Simulation summary

r2SCAN+rVV10 predicts that orthorhombic ordered YTe₀.₇₅Se₀.₂₅ in Cmmm, No. 65 has an average volume of yttrium atoms by Bader partitioning of 17.1 Å^3, an average volume of tellurium atoms by Bader partitioning of 40.3 Å^3 and an average volume of selenium atoms by Bader partitioning of 32.4 Å^3.

DFT (r2SCAN) gives orthorhombic Ga₂PtMgSr in Imm2, No. 44 a number of electrons in occupied 5d states per Pt atom of 9.3, a centroid of the occupied Pt 5d PDOS (EF = 0) of -3.31 eV, a number of electrons in occupied 4s states per Ga atom of 1.4, a centroid of the occupied Ga 4s PDOS (EF = 0) of -6.28 eV, a number of electrons in occupied 4p states per Ga atom of 2.6 and a centroid of the occupied Ga 4p PDOS (EF = 0) of -2.54 eV.